Computed values

Compound  System  Method  Remark  Result
SiGe (F-43m) with N on 3.12% of the Ge sites (7.3×10²⁰ cm⁻³)  ordered alloy, periodic array of neutral dopants, at the undoped r2SCAN lattice, site symmetry 3m, no spin-orbit coupling  HSE06 on r2SCAN geometries  not checked against measurements  VBM shift upon doping, with host-core alignment -0.047 eV; unfolded spectral weight of the valence band maximum 88 %; N character at the top of the valence band 1.5 %; spin splitting at the top of the valence band (E_minority − E_majority) -0.020 eV
heavily gallium-doped Si₃Ge (P-4m2) with 4.17% silicon-site substitution (1.5×10²¹ cm⁻³)  ordered alloy, periodic array of neutral dopants, site beside 2 Si and 2 Ge, at the undoped r2SCAN lattice, site symmetry mm2, no spin-orbit coupling  TASK on r2SCAN geometries  not checked against measurements; another form is close in energy, and other methods may prefer it  VBM shift upon doping, with host-core alignment 0.220 eV; unfolded spectral weight of the valence band maximum 94 %; Ga character at the top of the valence band 6.5 %; ΔE_C on doping (host-core aligned) 0.124 eV; spectral weight retained by the conduction band edge 98 %; projection of the CBM state onto Ga 2.5 %
Si3Ge (P-4m2) with As on 12.5% of the Ge sites (1.5×10²¹ cm⁻³)  ordered alloy, periodic array of neutral dopants, at the undoped r2SCAN lattice, no spin-orbit coupling  TASK on r2SCAN geometries  not checked against measurements  VBM shift upon doping, with host-core alignment -0.119 eV; unfolded spectral weight of the valence band maximum 98 %; As character at the top of the valence band 2.9 %; ΔE_C on doping (host-core aligned) -0.260 eV; spectral weight retained by the conduction band edge 92 %; projection of the CBM state onto As 9.3 %
4H-SiC (space group P6₃mc) with 1.56% of the Si atoms replaced by Te (7.6×10²⁰ cm⁻³)  neutral impurity under periodic boundary conditions, hexagonal-layer site surrounded by 4 C, site-symmetry group 3m, cell held at the undoped r2SCAN lattice, without spin-orbit coupling  LAK on r2SCAN geometries  not checked against measurements; another form is close in energy, and other methods may prefer it  VBM shift upon doping, with host-core alignment -0.028 eV; unfolded spectral weight of the valence band maximum 99 %; Te character at the top of the valence band 0.5 %; ΔE_C on doping (host-core aligned) -0.022 eV; spectral weight retained by the conduction band edge 84 %; projection of the CBM state onto Te 3.8 %
2H-WS2 (P63/mmc) with As on 2.08% of the S sites (7.7×10²⁰ cm⁻³)  bulk layered crystal, periodic array of neutral dopants, at the undoped r2SCAN+rVV10 lattice, no spin-orbit coupling  HSE06 on r2SCAN+rVV10 geometries  not checked against measurements  VBM shift upon doping, with host-core alignment 0.122 eV; unfolded spectral weight of the valence band maximum 97 %; As character at the top of the valence band 2.2 %; ΔE_C on doping (host-core aligned) 0.026 eV; spectral weight retained by the conduction band edge 99 %; projection of the CBM state onto As 0.2 %
4H-SiC (space group P6₃mc) with 0.781% of the Si atoms replaced by Al (3.8×10²⁰ cm⁻³)  neutral impurity under periodic boundary conditions, hexagonal-layer site surrounded by 4 C, site-symmetry group 3m, cell held at the undoped r2SCAN lattice, without spin-orbit coupling  TASK on r2SCAN geometries  not checked against measurements; another form is close in energy, and other methods may prefer it  VBM shift upon doping, with host-core alignment 0.058 eV; unfolded spectral weight of the valence band maximum 84 %; Al character at the top of the valence band 1.3 %; ΔE_C on doping (host-core aligned) 0.018 eV; spectral weight retained by the conduction band edge 99 %; projection of the CBM state onto Al 0.2 %
Fd-3m Si with [Tl_Si] = 1.5×10²¹ cm⁻³ (3.12% of lattice sites)  periodic dopants in charge state q = 0, undoped lattice parameters from r2SCAN, w/o SOC  HSE06 on r2SCAN geometries  not checked against measurements  VBM shift upon doping, with host-core alignment 0.380 eV; unfolded spectral weight of the valence band maximum 77 %; Tl character at the top of the valence band 12 %; ΔE_C on doping (host-core aligned) 0.086 eV; spectral weight retained by the conduction band edge 96 %; projection of the CBM state onto Tl 4.4 %
ZnO:Ge (P6_3mc, N_Ge = 8.8×10²⁰ cm⁻³, substitutional on 2.08% of the Zn sublattice)  periodic dopants in charge state q = 0, undoped lattice parameters from r2SCAN, w/o SOC  HSE06 on r2SCAN geometries  not checked against measurements  VBM shift upon doping, with host-core alignment -0.034 eV; unfolded spectral weight of the valence band maximum 90 %; Ge character at the top of the valence band 0.0 %; ΔE_C on doping (host-core aligned) -0.310 eV; spectral weight retained by the conduction band edge 96 %; projection of the CBM state onto Ge 2.9 %
heavily magnesium-doped InAs (F-43m, 1.1×10²¹ dopant atoms/cm³ on 6.25% of the indium sites)  neutral dopants in a periodic supercell, lattice constants fixed at the undoped r2SCAN+rVV10 values, without SOC  LAK on r2SCAN geometries  not checked against measurements  VBM shift upon doping, with host-core alignment 0.050 eV; unfolded spectral weight of the valence band maximum 99 %; Mg character at the top of the valence band 0.5 %; ΔE_C on doping (host-core aligned) 0.187 eV; spectral weight retained by the conduction band edge 96 %; projection of the CBM state onto Mg 0.9 %
GaAs (F-43m) at a substitutional N doping level of 3.4×10²⁰ cm⁻³ (As-site dopant fraction x = 1.56%)  periodic dopants in charge state q = 0, undoped lattice parameters from r2SCAN, w/o SOC  TASK on r2SCAN geometries  not checked against measurements  VBM shift upon doping, with host-core alignment -0.018 eV; unfolded spectral weight of the valence band maximum 97 %; N character at the top of the valence band 0.6 %
heavily bismuth-doped InAs (F-43m, 1.1×10²¹ dopant atoms/cm³ on 6.25% of the arsenic sites)  neutral dopants in a periodic supercell, lattice constants fixed at the undoped r2SCAN+rVV10 values, without SOC  LAK on r2SCAN geometries  not checked against measurements  VBM shift upon doping, with host-core alignment 0.138 eV; unfolded spectral weight of the valence band maximum 91 %; Bi character at the top of the valence band 12 %; ΔE_C on doping (host-core aligned) 0.036 eV; spectral weight retained by the conduction band edge 98 %; projection of the CBM state onto Bi 2.5 %
C2/m β-Ga₂O₃ with 1.67% Si substitution on the Ga sublattice (6.3×10²⁰ dopants/cm³)  neutral dopants periodically arranged on sites with 4-fold oxygen coordination, undoped lattice constants from r2SCAN, SOC omitted  TASK on r2SCAN geometries  not checked against measurements  VBM shift upon doping, with host-core alignment -0.017 eV; unfolded spectral weight of the valence band maximum 97 %; Si character at the top of the valence band 0.0 %; ΔE_C on doping (host-core aligned) -0.038 eV; spectral weight retained by the conduction band edge 100 %; projection of the CBM state onto Si 0.3 %
hexagonal 2H-WS₂ (P63/mmc) with S sites 1% occupied by Cl (3.7×10²⁰ dopants/cm³)  layered bulk, neutral dopants in a periodic supercell, undoped r2SCAN+rVV10 lattice parameters, without SOC  TASK on r2SCAN+rVV10 geometries  not checked against measurements; its carriers are neither clearly free nor bound  VBM shift upon doping, with host-core alignment -0.016 eV; unfolded spectral weight of the valence band maximum 99 %; Cl character at the top of the valence band 0.1 %; spin splitting at the top of the valence band (E_minority − E_majority) 0.015 eV
R3m InGaZnO₄ with Si substituted for 6.25% of the In atoms (7.7×10²⁰ cm⁻³)  ordered uncharged dopants in a crystal with separate gallium and zinc layers, r2SCAN-optimized lattice of the undoped material, spin-orbit effects ignored  r2SCAN meta-GGA  not checked against measurements  VBM shift upon doping, with host-core alignment 0.010 eV; unfolded spectral weight of the valence band maximum 97 %; Si character at the top of the valence band 0.0 %; ΔE_C on doping (host-core aligned) -0.069 eV; spectral weight retained by the conduction band edge 99 %; projection of the CBM state onto Si 0.9 %
SnO₂ (space group P42/mnm) with 1.56% of the O atoms replaced by Cl (8.6×10²⁰ cm⁻³)  non-SOC calculation, ordered array of charge-neutral dopants, local symmetry C_2v, undoped lattice constants from r2SCAN  TASK on r2SCAN geometries  not checked against measurements; another form is close in energy, and other methods may prefer it  VBM shift upon doping, with host-core alignment -0.019 eV; unfolded spectral weight of the valence band maximum 96 %; Cl character at the top of the valence band 0.6 %; ΔE_C on doping (host-core aligned) -0.040 eV; spectral weight retained by the conduction band edge 99 %; projection of the CBM state onto Cl 0.8 %
P63mc GaN containing 2.7×10²¹ cm⁻³ of Ge_Ga substitutional defects (6.25% of Ga sites)  periodic dopants in charge state q = 0, undoped lattice parameters from r2SCAN, w/o SOC  LAK on r2SCAN geometries  not checked against measurements  VBM shift upon doping, with host-core alignment -0.074 eV; unfolded spectral weight of the valence band maximum 91 %; Ge character at the top of the valence band 0.3 %; ΔE_C on doping (host-core aligned) -0.275 eV; spectral weight retained by the conduction band edge 95 %; projection of the CBM state onto Ge 7.2 %
P63mc 4H-SiC with 2.78% As occupancy of the Si sublattice (1.3×10²¹ cm⁻³)  ordered neutral k-site dopants, 4 C neighbors, undoped-host lattice (r2SCAN), site sym. 3m, w/o SOC  r2SCAN meta-GGA  not checked against measurements; another form is close in energy, and other methods may prefer it  VBM shift upon doping, with host-core alignment -0.043 eV; unfolded spectral weight of the valence band maximum 99 %; As character at the top of the valence band 0.4 %; ΔE_C on doping (host-core aligned) -0.075 eV; spectral weight retained by the conduction band edge 99 %; projection of the CBM state onto As 3.6 %
C2/m β-Ga₂O₃ with 1.11% Cl substitution on the O sublattice (6.3×10²⁰ dopants/cm³)  periodic array of neutral dopants, site beside 3 Ga (1 of them tetrahedral), at the undoped r2SCAN lattice, no spin-orbit coupling  TASK on r2SCAN geometries  not checked against measurements  VBM shift upon doping, with host-core alignment -0.004 eV; unfolded spectral weight of the valence band maximum 98 %; Cl character at the top of the valence band 0.6 %; ΔE_C on doping (host-core aligned) -0.026 eV; spectral weight retained by the conduction band edge 99 %; projection of the CBM state onto Cl 0.5 %
SnO2 (P42/mnm) with Br on 3.12% of the O sites (1.7×10²¹ cm⁻³)  periodic array of neutral dopants, at the undoped r2SCAN lattice, site symmetry m, no spin-orbit coupling  LAK on r2SCAN geometries  not checked against measurements; another form is close in energy, and other methods may prefer it  VBM shift upon doping, with host-core alignment -0.030 eV; unfolded spectral weight of the valence band maximum 83 %; Br character at the top of the valence band 5.1 %; ΔE_C on doping (host-core aligned) -0.013 eV; spectral weight retained by the conduction band edge 96 %; projection of the CBM state onto Br 1.8 %
heavily gallium-doped SiGe (F-43m, 1.5×10²¹ dopant atoms/cm³ on 6.25% of the silicon sites)  ordered alloy supercell, periodic charge-neutral doping, pristine r2SCAN lattice constants, SOC not included  HSE06 on r2SCAN geometries  not checked against measurements  VBM shift upon doping, with host-core alignment 0.198 eV; unfolded spectral weight of the valence band maximum 95 %; Ga character at the top of the valence band 5.6 %; ΔE_C on doping (host-core aligned) 0.089 eV; spectral weight retained by the conduction band edge 99 %; projection of the CBM state onto Ga 2.6 %
R3m InGaZnO₄ with Sb substituted for 4% of the Ga atoms (4.9×10²⁰ cm⁻³)  ordered uncharged dopants in a crystal with separate gallium and zinc layers, r2SCAN-optimized lattice of the undoped material, spin-orbit effects ignored  r2SCAN meta-GGA  not checked against measurements  VBM shift upon doping, with host-core alignment -0.002 eV; unfolded spectral weight of the valence band maximum 99 %; Sb character at the top of the valence band 0.0 %
InAs (F-43m) at a substitutional Cd doping level of 5.6×10²⁰ cm⁻³ (In-site dopant fraction x = 3.12%)  neutral dopants in a periodic supercell, lattice constants fixed at the undoped r2SCAN+rVV10 values, without SOC  HSE06 on r2SCAN geometries  not checked against measurements  VBM shift upon doping, with host-core alignment 0.083 eV; unfolded spectral weight of the valence band maximum 98 %; Cd character at the top of the valence band 1.7 %; ΔE_C on doping (host-core aligned) 0.069 eV; spectral weight retained by the conduction band edge 99 %; projection of the CBM state onto Cd 1.1 %
hexagonal 2H-MoS₂ (P63/mmc) with Mo sites 4.17% occupied by Ta (7.7×10²⁰ dopants/cm³)  layered bulk, neutral dopants in a periodic supercell, undoped r2SCAN+rVV10 lattice parameters, without SOC  HSE06 on r2SCAN+rVV10 geometries  not checked against measurements  VBM shift upon doping, with host-core alignment 0.139 eV; unfolded spectral weight of the valence band maximum 96 %; Ta character at the top of the valence band 2.4 %; ΔE_C on doping (host-core aligned) 0.037 eV; spectral weight retained by the conduction band edge 97 %; projection of the CBM state onto Ta 0.3 %
InAs (F-43m) at a substitutional Bi doping level of 2.8×10²⁰ cm⁻³ (As-site dopant fraction x = 1.56%)  neutral dopants in a periodic supercell, lattice constants fixed at the undoped r2SCAN+rVV10 values, without SOC  TASK on r2SCAN geometries  not checked against measurements  VBM shift upon doping, with host-core alignment 0.044 eV; unfolded spectral weight of the valence band maximum 95 %; Bi character at the top of the valence band 4.9 %; ΔE_C on doping (host-core aligned) 0.009 eV; spectral weight retained by the conduction band edge 99 %; projection of the CBM state onto Bi 0.6 %
SiGe (F-43m) with P on 3.7% of the Si sites (8.7×10²⁰ cm⁻³)  ordered alloy, periodic array of neutral dopants, at the undoped r2SCAN lattice, no spin-orbit coupling  r2SCAN meta-GGA  not checked against measurements  VBM shift upon doping, with host-core alignment -0.060 eV; unfolded spectral weight of the valence band maximum 98 %; P character at the top of the valence band 1.5 %; ΔE_C on doping (host-core aligned) -0.057 eV; spectral weight retained by the conduction band edge 97 %; projection of the CBM state onto P 3.8 %
Ge-substituted 3C-SiC (F-43m, 1.56% of the Si sublattice, dopant concentration 7.6×10²⁰ cm⁻³)  periodic dopants in charge state q = 0, undoped lattice parameters from r2SCAN, w/o SOC  TASK on r2SCAN geometries  not checked against measurements  VBM shift upon doping, with host-core alignment 0.007 eV; unfolded spectral weight of the valence band maximum 99 %; Ge character at the top of the valence band 0.7 %; ΔE_C on doping (host-core aligned) 0.012 eV; spectral weight retained by the conduction band edge 100 %; projection of the CBM state onto Ge 1.2 %
InP (F-43m) with Ge on 3.7% of the In sites (7.3×10²⁰ cm⁻³)  periodic array of neutral dopants, at the undoped r2SCAN+rVV10 lattice, no spin-orbit coupling  r2SCAN meta-GGA  not checked against measurements; its carriers are neither clearly free nor bound  VBM shift upon doping, with host-core alignment -0.035 eV; unfolded spectral weight of the valence band maximum 98 %; Ge character at the top of the valence band 0.3 %
InAs (F-43m) at a substitutional S doping level of 6.6×10²⁰ cm⁻³ (As-site dopant fraction x = 3.7%)  neutral dopants in a periodic supercell, lattice constants fixed at the undoped r2SCAN+rVV10 values, without SOC  TASK on r2SCAN geometries  not checked against measurements  VBM shift upon doping, with host-core alignment -0.075 eV; unfolded spectral weight of the valence band maximum 96 %; S character at the top of the valence band 1.0 %; ΔE_C on doping (host-core aligned) -0.132 eV; spectral weight retained by the conduction band edge 97 %; projection of the CBM state onto S 2.3 %
P63mc 4H-SiC with 2.78% Al occupancy of the C sublattice (1.3×10²¹ cm⁻³)  ordered neutral k-site dopants, 4 Si neighbors, undoped-host lattice (r2SCAN), site sym. 3m, w/o SOC  LAK on r2SCAN geometries  not checked against measurements; another form is close in energy, and other methods may prefer it  VBM shift upon doping, with host-core alignment -0.166 eV; unfolded spectral weight of the valence band maximum 78 %; Al character at the top of the valence band 0.6 %; spin splitting at the top of the valence band (E_minority − E_majority) 0.016 eV; ΔE_C on doping (host-core aligned) 0.057 eV; spectral weight retained by the conduction band edge 94 %
InP (F-43m) with Se on 3.7% of the P sites (7.3×10²⁰ cm⁻³)  periodic array of neutral dopants, at the undoped r2SCAN+rVV10 lattice, no spin-orbit coupling  TASK on r2SCAN geometries  not checked against measurements  VBM shift upon doping, with host-core alignment -0.064 eV; unfolded spectral weight of the valence band maximum 98 %; Se character at the top of the valence band 1.5 %; ΔE_C on doping (host-core aligned) -0.125 eV; spectral weight retained by the conduction band edge 94 %; projection of the CBM state onto Se 3.0 %
2H-WS2 (P63/mmc) with Ta on 12.5% of the W sites (2.3×10²¹ cm⁻³)  bulk layered crystal, periodic array of neutral dopants, at the undoped r2SCAN+rVV10 lattice, no spin-orbit coupling  HSE06 on r2SCAN+rVV10 geometries  not checked against measurements  VBM shift upon doping, with host-core alignment 0.332 eV; unfolded spectral weight of the valence band maximum 93 %; Ta character at the top of the valence band 10 %; ΔE_C on doping (host-core aligned) 0.117 eV; spectral weight retained by the conduction band edge 94 %; projection of the CBM state onto Ta 1.8 %
rhombohedral InGaZnO₄ (R3m) with Tl substituting for 11.1% of the Ga (1.4×10²¹ dopants per cm³)  ordered uncharged dopants in a crystal with separate gallium and zinc layers, r2SCAN-optimized lattice of the undoped material, spin-orbit effects ignored  r2SCAN meta-GGA  not checked against measurements  VBM shift upon doping, with host-core alignment 0.028 eV; unfolded spectral weight of the valence band maximum 96 %; Tl character at the top of the valence band 0.1 %; ΔE_C on doping (host-core aligned) -0.163 eV; spectral weight retained by the conduction band edge 96 %; projection of the CBM state onto Tl 8.1 %